Computed values

compound & symmetry & system & theory & ionization potential (IP) [eV] \\
\hline
Mg2Cd2HgTe5(100) & Imm2 & 4.6 Å thick layer & WC & 5.56 \\
Al5PAsSb3 & Imm2 & (100) surface, 8.4 Å film & sX-LDA & 5.27 \\